Simulation summary

Q: What does r²SCAN give for monoclinic Cu4TiPbS4Se2 [Cm, monoclinic]?
A: The mean bond length between the Ti site and its 4 nearest neighbours is 2.366 Å.

Task: estimate the SevenNet-0 (machine-learned potential) result for CrAg2 [Cmcm] (remark: not the ground state).
Answer: cell volume per atom 17.5 Å3/atom

Q: What does GW (G0W0 from HSE06) give for monoclinic Ba2GeSe2S2 [P2_1/m, monoclinic]?
A: The computed band gap Eg is 3.52 eV.

Task: estimate the HSE result for rhombohedral K2BaSnI6 [R3, rhombohedral] (external pressure of 2 GPa).
Answer: volume change -11.62 %